Pb2Cu(PO4)2 (space group C2/m)
functional: r²SCAN+U
net magnetization: 0.0 μB/atom

Hg$_2$SiSe$_4$ (space group No. 121)
functional: hybrid DFT (HSE06)
net magnetization: 0.0 μB/atom